Simulation summary

La6Ge2PTe3 (C2/m) / r²SCAN+rVV10 / interband part of Im ε(ω) at a photon energy of 3 eV 9.0 / interband part of Im ε(ω) at a photon energy of 5 eV 8.9